Calculated properties

We ran G0W0@PBE on CsBa2SnS4Cl (space group P2_1/c) (geometry optimized at the r²SCAN+rVV10 level) and found that its calculated minimum direct band gap is 4.22 eV.